Simulation summary

| formula | symmetry | case | theory | remark | DOS near E$_{F}$ (about ±0.2 eV) [states/eV per atom] |
|---|---|---|---|---|---|
| Sc$_{2}$NiAl$_{4}$Ge$_{2}$ | I4/mmm | - | hybrid DFT (HSE06) | - | 0.278 |
| Ti$_{5}$Te$_{4}$ | I4/m | (101) surface plane, 13.8 Å thick layer | r2SCAN+SOC | - | 0.874 |
| NbCuSn | Pnma | (010) surface plane, 3.9 Å thick layer | DFT (r2SCAN) | - | 0.642 |
| Sn$_{2}$HgBi$_{2}$ | P$\bar{1}$ | (001) surface plane, 23.0 Å thick layer | DFT (LDA) | doubtful | 0.495 |